Calculated properties

* monoclinic ordered Mg$_{0.5}$Zn$_{0.5}$O(010) in C2/m, 7.6 Å thick film: DFT (PBEsol) (remark: doubtful: it includes the strain energy of another functional's geometry) E$_{surf}$ 1.9 J/m2
* monoclinic Sn$_{2}$Si$_{6}$Ge$_{5}$C$_{3}$ in C2: DFT (PBE) cell volume per atom 19 Å³/atom